Simulation summary

With transition-state theory with Eckart tunneling on PW6B95-D3(BJ)//ωB97X-D3(BJ), we obtain for the O-atom transfer WO2Cl2(g) + CO(g) → WOCl2(g) + CO2(g) (remark: the same calculation in ωB97M-V missed its lab check on rates; needs a change of spin, so may be far slower; strong spin-orbit coupling is left out) a base-10 logarithm of the bimolecular rate constant in cm³ molecule⁻¹ s⁻¹ for the singlet path at 100 °C in the high-pressure limit of -27.8, a base-10 logarithm of the bimolecular rate constant in cm³ molecule⁻¹ s⁻¹ for the singlet path at 200 °C in the high-pressure limit of -24.8, a base-10 logarithm of the bimolecular rate constant in cm³ molecule⁻¹ s⁻¹ for the singlet path at 300 °C in the high-pressure limit of -22.8 and a base-10 logarithm of the bimolecular rate constant in cm³ molecule⁻¹ s⁻¹ for the singlet path at 400 °C in the high-pressure limit of -21.4.

With transition-state theory with Eckart tunneling on r²SCAN-D4//ωB97X-D3(BJ), we obtain for the gas-phase protolysis Zn(C2H5)2 + HCOOH → Zn(C2H5)(HCOO) + C2H6 (remark: the same calculation in ωB97M-V missed its lab check on rates) a common logarithm of the high-pressure limiting rate coefficient in cm³ molecule⁻¹ s⁻¹ at 100 °C of -12.5, a common logarithm of the high-pressure limiting rate coefficient in cm³ molecule⁻¹ s⁻¹ at 200 °C of -13.0, a common logarithm of the high-pressure limiting rate coefficient in cm³ molecule⁻¹ s⁻¹ at 300 °C of -13.3 and a common logarithm of the high-pressure limiting rate coefficient in cm³ molecule⁻¹ s⁻¹ at 400 °C of -13.5.